According to r2SCAN + SOC, Ba5In4Te4S7 [Imm2] has a 900 K intrinsic carrier concentration of 1.8e+15 cm⁻³.